DFT results

GGA-PBEsol predicts that ordered In0.25Ga0.5Al0.25Sb in #25 (under uniaxial strain of -1% in the [100] direction) (remark: doubtful: the gap is so narrow that the bands may be crossed or inverted) has a calculated lowest direct band-gap energy E_dir of 0.139 eV.

HSE06@PBE gives a sheet of Mo2SSe3 (+1.5% uniaxial strain along a shortest lattice vector) a calculated lowest direct band-gap energy E_dir of 2.077 eV.